Simulation summary

- clean Ge(100)-p(2×2) surface with asymmetric dimers, surface Ge atom (bonded to 3 Ge, and to Ti of the adsorbate; 0.3 Å below the adsorbate-free surface's top heavy atom) beside the adsorbed product of the step Ti(NMe2)4 → Ti(NMe2)3* + NMe2*, surface coverage 0.78 nm⁻²: r2SCAN on r2SCAN+rVV10 geometries (remark: the product may have lower forms) Bader charge of Ge (ground state) -0.28 e, Bader charge of Ge (with the core hole, counting its charge) -0.57 e
- wurtzite GaN [P63mc], Cd on Ga's site next to Ge on Ga's site, charge 0, atom: Ge with 4 N at 1.83 to 1.90 Å, part of the defect: r2SCAN Bader charge of Ge (ground state) 2.03 e
- Ge_i in amorphous Si2N2O, total cell charge +2, mean over cells of the lowest-energy site: r2SCAN (remark: a learned potential made the glass; the guest binds to a flaw of the glass in some cells) Bader charge of Ge 1.27 e, net spin moment 0.0 μB
- bare Si0.5Ge0.5(100), with buckled dimers (p(2×2)), surface Ge atom (bonded to 3 Si, and to Si of the adsorbate; 0.5 Å below the adsorbate-free surface's top heavy atom) beside reacted SiCl4 (split into Cl3Si (on Ge) and Cl (on Si)), coverage 0.82 per nm²: r2SCAN on r2SCAN+rVV10 geometries (remark: one random arrangement of the alloy; other products may be lower) Bader charge of Ge (ground state) -0.31 e, Bader charge of Ge (with the core hole, counting its charge) -1.11 e
- α-quartz GeO2 [P3121], vacancy of O next to a vacancy of O, charge 0, atom: Ge with 3 O at 1.77 Å and 1 Ge at 2.49 Å, 1.5 Å from the defect: r2SCAN (remark: the vacancy's electrons may be shared out unevenly) Bader charge of Ge (ground state) 1.89 e, change in the Bader charge of Ge (from the perfect crystal) -0.63 e
- tungsten (W) [Pm-3n], vacancy-assisted Ge migration, replacing tungsten, with a tungsten-site vacancy as its partner: r2SCAN Bader charge of Ge (at the transition state) -0.52 e, magnetic moment of Ge (at the transition state) 0 μB, relaxation volume (at the transition state) -7.7 Å³, shortest Ge-W distance (at the transition state) 2.52 Å
- vanadium nitride (VN) [P-6m2], vacancy-assisted Ge migration, replacing vanadium, with a vanadium-site vacancy as its partner: r2SCAN (remark: a structure wasn't relaxed in its final electronic state) Bader charge of Ge (at the transition state) 1.56 e, magnetic moment of Ge (at the transition state) 0.01 μB, relaxation volume (at the transition state) 3.5 Å³, shortest Ge-N distance (at the transition state) 2.07 Å, shortest Ge-V distance (at the transition state) 2.62 Å
- wurtzite aluminum nitride [P63mc], defect pair of Ge replacing Al and S replacing N (GeAl–SN), charge -2, atom: Ge with 2 N at 2.01 to 2.46 Å, 1 S at 2.32 Å and 3 Al at 2.44 to 2.62 Å, part of the defect: r2SCAN Bader charge of Ge (ground state) -0.16 e